First-principles data

MgCd3SSe3 (R3m), -1% biaxial strain in the (0001) plane / DD-RSH-CAM / computed smallest direct gap 2.331 eV
orthorhombic CsSnBr3 (Pnma) / r2SCAN meta-GGA / volume 37.4 Å³ per atom
EuMn<sub>2</sub>P<sub>2</sub> (P-3m1, trigonal), keeping the EuMn<sub>2</sub>As<sub>2</sub> lattice / DFT (PBEsol) / lowest optical phonon at the zone centre (negative if imaginary) 111.9 cm⁻¹
CsRbAu<sub>2</sub>O<sub>4</sub> (Amm2, orthorhombic) / HSE06 hybrid DFT (remark: doubtful: it includes the strain energy of another functional's geometry) / energy of mixing from RbAuO2 and CsAuO2 in the Cmcm structure 5.539 meV/atom